First-principles data

Mg5ZnO6 (P-3m1) was studied in r2SCAN, where its magnetic moment per atom equals 0.0 Bohr magnetons per atom.
Within r2SCAN, LaTaO4 (Cmc2_1) is found to have a ρ_calc of 7.76 g/cm³ and a ΔE vs. competing phases of 6 meV/atom.
Within r2SCAN, Ca2Cu10H (Amm2) is found to have a volume of 14 A^3/atom.
CH3|Ge2|H at +1.5% strain with 16×10¹² holes per cm² was studied in LDA (rigid bands), where its ΔEg (Stark) equals 4 meV, its gate bias voltage equals -0.745 V and its capacitive equivalent thickness equals 1.66 nm.
Within r2SCAN, LaPt2Al2 (P4/nmm) is found to have a ρ_calc of 9.93 g/cm³, a ΔE vs. competing phases of 13 meV/atom, a cohesive energy of 5.69 eV per atom and a DOS at EF of 0.75 per eV per atom.
The (211) face of KPtH (I4/mmm) was studied in r2SCAN+rVV10 (remark: perhaps lowered by a distortion), where its surface energy equals 0.2 J m⁻².
The (10-17) face of HgSnCl6 (R-3) was studied in r2SCAN+rVV10, where its surface energy equals 0.3 J m⁻².
Na7O2Br3 (I4/mmm) was studied in r2SCAN, where its formation energy equals -1.6 eV per atom.
Hf2Pd5Au (P4/mmm) was studied in r2SCAN, where its magnetic moment per atom equals 0.0 Bohr magnetons per atom.
the HfN–HfO2–SiO2 heterostructure with 2.4 nm of HfO2, 0.7 nm of SiO2 and an oxygen plane hosting 3 N was studied in drift-diffusion with the PBEsol barrier (HSE06 oxide band edges), where its threshold voltage Vth equals -0.490 V.
hBN with C on B(-1,0) B(1,1) N(0,0) N(1,0) was studied in PBE, where its zero-phonon line (ZPL) equals 2.145 eV, its HR parameter S equals 1.89, its radiative recombination lifetime equals 10.2 ns, its dipole moment difference between excited and ground states equals 11.4 D and its ground-state-to-triplet energy gap equals 1.75 eV.
Within r2SCAN, CaLuPd2 (Fm-3m) is found to have a formation energy of -0.8 eV per atom.
Within r2SCAN, Sr2ScGaO5 (Ima2) is found to have a magnetic moment per atom of 0.0 Bohr magnetons per atom.
Within r2SCAN, Li2CaMgF6 (I4_1/acd) is found to have a magnetic moment per atom of 0.0 Bohr magnetons per atom.
Bi3O2Cl5 (P-1) was studied in HSE06+D3, where its computed smallest direct gap equals 4.28 eV and its ρ_calc equals 6.02 g/cm³.
Within r2SCAN, Pd3PtSe (Cmcm) is found to have a computed bandgap energy of 0.0 eV.